DFT results

When the reaction CCHCCHCHO* + O* → CCHCCHCO* + OH* on the Ru(0001) surface is calculated with rev-vdW-DF2 (remark: this method missed its lab check), the activation barrier from reactants adsorbed at infinite separation is 1.55 eV.
When the elementary step cyclo[CH(O)CHCH2CH2CHCH]* + O* -> cyclo[CH(O)CHCH2CHCHCH]* + OH* on the Rh(211) surface is calculated with RPBE//rev-vdW-DF2, the activation barrier from reactants adsorbed at infinite separation is 1.25 eV.
We ran r2SCAN+rVV10//rev-vdW-DF2 on the reaction cyclo[C(CHCH)CHCHCHCHCH]* + O* → cyclo[C(CHCH)CCHCHCHCH]* + OH* on Mo(321) (remark: the same calculation in rev-vdW-DF2 missed its lab check; the barrier may be too low, as DFT didn't follow the whole path; a lower minimum lies just before the saddle) and found that its activation barrier from reactants adsorbed at infinite separation is 1.45 eV.